orthorhombic Nd2Co3Al5 (Ibam, #72); PBE (remark: 4f levels left out); calculated k-mesh bandgap (can be wider than the actual bandgap, values under 0.1 eV given as 0) 0.00 eV
orthorhombic SrTmMnO4 (Pbcn, #60); r2SCAN (remark: 4f levels left out); calculated k-mesh bandgap (can be wider than the actual bandgap, values under 0.1 eV given as 0) 0.00 eV